Within optB88-vdW, a neutral C self-interstitial in Zr6CO (#155) (32-atom cell, μi = μi(pure element)) (remark: doubtful: it includes the strain energy of another functional's geometry) is found to have an energy of formation of -1.7 eV.

Within PBEsol+U, Cl substituting for O (site 2 of 4) in SrCaU2O8 (P2/m) (1 in 16) is found to have a calculated largest spacing between adjacent energy levels near the Fermi level of 1.392 eV and a calculated energy gap between occupied and unoccupied states of 0.323 eV.

Bi substituting for Sn in Ba3SnN (Pm-3m) (1 in 8) was studied in v2-sregTM, where its DOS near EF (about ±0.4 eV) equals 1.138 states/eV per atom.

Within TASK, Al2S2Te (#12) is found to have a mh* (harmonic average over directions) of 0.382 m_e.

Within PBEsol, PrAu2Si2 (#139) is found to have a net spin moment of 0.4 μ_B/atom.

Within HSE06, Cu substituting for Pd in Pd3Se8 (R-3) (1 in 9) is found to have a DOS near EF (about ±0.4 eV) of 0.416 states/eV per atom.

NaErCl4 (#13) was studied in PBEsol, where its maximum atom-resolved spin moment equals 2.837 μ_B.

Within PBEsol, the (100) surface plane of LaFeCN (#129) (7.2 Å thick film) is found to have a workfunction of 3.0 eV.

A neutral vacant Ga site (site 1 of 3) in Cu4Ga3AlO8 (#10) (32-atom cell, μi = μi(pure element)) was studied in TM (remark: doubtful: it includes the strain energy of another functional's geometry), where its energy of formation equals 6.6 eV.

Zr2Co3Al (#194) was studied in PET-OMat-S (machine-learned potential), where its mean atomic volume equals 14 Å³ per atom.

The (110) surface of V2WRh (P4/mmm) (6.4 Å film) was studied in LDA, where its DOS near EF (about ±0.2 eV) equals 1.318 states/eV per atom.

A N-for-O substitution (site 1 of 4) in SrSnO3 (strontium tin oxide) (#20) (1/24 substitution) was studied in r2SCAN+D3(BJ), where its total magnetization of the cell equals 1 μ_B and its maximum atom-resolved spin moment equals 0.687 μ_B.

A Mg-for-Ti substitution in orthorhombic barium metatitanate (1/8 substitution) was studied in r2SCAN+rVV10, where its energy of substitution equals 6.3 eV.

The (100) surface plane of InAl4As3Sb2 (#5) (4.7 Å thick film) was studied in r2SCAN, where its calculated energy band gap equals 0.2 eV.

Within r2SCAN, YScCu2 (#123) is found to have a DOS near EF (about ±0.2 eV) of 0.583 states/eV per atom and a mean Fermi velocity ⟨vF⟩ of 4.855 10⁵ m/s.

Within PBEsol, CrW5Os2S8 (#1) is found to have a mean atomic volume of 15 Å³ per atom.

Within HSE12, a neutral vacant O site (site 9 of 10) in K2Cr3O10 (#14) (simulation box of 60 atoms) is found to have a calculated largest spacing between adjacent energy levels near the Fermi level of 3.892 eV and a calculated energy gap between occupied and unoccupied states of 3.892 eV.

The (10-10) surface plane of WCo (#194) (12.4 Å thick film) was studied in r2SCAN, where its workfunction equals 4.8 eV.

HfTiSi4 (#51) was studied in r2SCAN+SOC, where its calculated energy band gap equals 0.0 eV.

A neutral vacant La site in La2Ir4CuAs3 (#115) (simulation box of 30 atoms) was studied in r2SCAN+D3(BJ), where its DOS near EF (about ±0.4 eV) equals 0.423 states/eV per atom.

CdZn2P2 (C2/m) was studied in r2SCAN, where its calculated energy band gap equals 0.0 eV.

A Zn-for-Ga substitution in LaPd2Ga (#166) (1/8 substitution) was studied in r2SCAN+SOC, where its DOS near EF (about ±0.4 eV) equals 0.519 states/eV per atom.

A neutral vacant Zn site (site 1 of 3) in Sr4Zn3Ga (#25) (simulation box of 32 atoms) was studied in rev-vdW-DF2, where its DOS near EF (about ±0.4 eV) equals 0.815 states/eV per atom.

Hf3ZrMo4Si4 (#6) was studied in r2SCAN+SOC, where its calculated energy band gap equals 0.0 eV.

The (001) surface plane of Si3C (#63) (10.0 Å thick film) was studied in r2SCAN, where its workfunction equals 4.7 eV.

Hf3Ti2Se8Te2 (#8) was studied in rVV10, where its enthalpy of formation equals -1.1 eV/atom.

Within AM05, a neutral O vacancy (4-fold site) in CsFeMo2O8 (P-3) (36-atom cell) (remark: not the ground state) is found to have a maximum atom-resolved spin moment of 3.863 μ_B.

Within PBEsol, the (10-11) surface plane of AlB2-type zirconium boride (#191) (6.5 Å thick film) is found to have a calculated energy band gap of 0.0 eV.

A neutral S vacancy (site 2 of 5) in TaW3S5Se3 (P1) (24-atom cell, from the pure elements) was studied in r2SCAN+D3(BJ)-ATM, where its energy of formation equals 3.3 eV.

Within TM, a neutral Rh-on-P antisite defect (9-fold site) in TaRhP (#157) (simulation box of 27 atoms) (remark: doubtful: the average over energy may be far from the value at the Fermi level itself, and can even change the other way) is found to have a DOS near EF (about ±0.4 eV) of 0.479 states/eV per atom.

The (010) surface of MgCd2Zn2S5 (Imm2) (7.9 Å film) was studied in r2SCAN, where its VBM depth below vacuum equals 6.3 eV.

Within PBEsol, a (11-20)-oriented film of IrB (iridium monoboride) (ca. 14 Å thick, outermost iridium exchanged for ruthenium) is found to have a workfunction of 5.0 eV.